First-principles data

We ran r2SCAN on Ca2GeN2 in Cmce, no. 64 and found that its mean Bader basin volume (Ca) is 12.5 Å³, its mean Bader basin volume (Ge) is 18.5 Å³ and its mean Bader basin volume (N) is 17.5 Å³.
We ran r2SCAN on palladium bismuth arsenide (Pd8Bi2As) in C2/m, no. 12 and found that its mean Bader basin volume (Pd) is 16.7 Å³, its mean Bader basin volume (Bi) is 20.1 Å³ and its mean Bader basin volume (As) is 14.1 Å³.